{"formula": "Zr2Ni7", "sg": "C2/m", "case": "(001) surface, 17.9 Å film", "xc": "DFT (r2SCAN)", "electron work function [eV]": 4.86}
{"formula": "MgHfZrPd (110) surface", "sg": "P4mm, #99", "case": "9.2-Å-thick slab", "xc": "MGGAC", "electron work function [eV]": 3.95}
{"formula": "SrPdMnGe₂ (100) surface", "sg": "I4̄m2, #119", "case": "8.5-Å-thick slab", "xc": "rev-vdW-DF2", "electron work function [eV]": 4.00}
{"formula": "ZrTa2C", "sg": "Cmmm", "case": "(100) surface, 4.8 Å film", "xc": "MGGAC", "electron work function [eV]": 4.49}
{"formula": "Pd2TeSe2S", "sg": "P21", "case": "(100) surface, 18.3 Å film", "xc": "rev-vdW-DF2", "electron work function [eV]": 4.37}
{"formula": "Ti7Co6", "sg": "R-3m", "case": "(10-11) surface, 8.3 Å film", "xc": "vdW-DF-C09", "electron work function [eV]": 3.36}
{"formula": "Pd₃Ag (111) surface", "sg": "Pm3̄m, #221", "case": "4.5-Å-thick slab", "xc": "rMS-RPBEl", "electron work function [eV]": 4.84}
{"formula": "Co₂PtNi₂ (001) surface", "sg": "C2/m, #12", "case": "4.0-Å-thick slab", "xc": "DFT (PBEsol)", "electron work function [eV]": 4.31}
{"formula": "ordered NiGe₀.₂₅Si₀.₇₅ (100) surface", "sg": "Pmn2₁, #31", "case": "8.3-Å-thick slab", "xc": "HISS", "electron work function [eV]": 4.90}
{"formula": "LaSc₂Al₂ (100) surface", "sg": "P4/mbm, #127", "case": "8.5-Å-thick slab", "xc": "DFT (r2SCAN)", "electron work function [eV]": 3.98}
{"formula": "Pt₂CuGa (100) surface", "sg": "I4/mmm, #139", "case": "9.9-Å-thick slab", "xc": "HISS+SOC", "electron work function [eV]": 4.92}
{"formula": "Sc₂Si₃ (100) surface", "sg": "Fdd2, #43", "case": "4.5-Å-thick slab", "xc": "MS1", "electron work function [eV]": 3.18}
{"formula": "Y6In2C", "sg": "Fm-3m", "case": "(111) surface, 5.6 Å film", "xc": "DFT (PBEsol)", "electron work function [eV]": 3.66}
{"formula": "Ag₄Cu₅ (001) surface", "sg": "P1̄, #2", "case": "17.5-Å-thick slab", "xc": "hybrid DFT (HSE06)", "electron work function [eV]": 3.96}
{"formula": "SrPdP", "sg": "P-6m2", "case": "(11-20) surface, 8.2 Å film", "xc": "BLYP", "electron work function [eV]": 2.79}
{"formula": "SmRuGe (100) surface", "sg": "P4/nmm, #129", "case": "8.5-Å-thick slab", "xc": "DFT (PBEsol)", "electron work function [eV]": 3.46}